DFT (LDA) predicts that a 6-layer stack of WS2 in AbA CaC AbA BcB AbA BcB stacking (sites lettered from the bottom, anions in capitals) (remark: not checked against measurements; the LDA lacks long-range dispersion) has an interlayer binding energy (per interface) of 12.09 meV/Å².